Simulation summary

formula  space group  theory  remark  formation energy per atom [eV per atom]
orthorhombic FeTeS  No. 31  revTPSS  doubtful: it includes the strain energy of another functional's geometry  -0.29
YScGeSiO7  P1  r2SCAN  doubtful: it includes the strain energy of another functional's geometry  -3.17
orthorhombic AgCdPO4  No. 63  RPBE  doubtful: it includes the strain energy of another functional's geometry  -1.29
orthorhombic CuNiCo  No. 44  PBEsol  -  0.09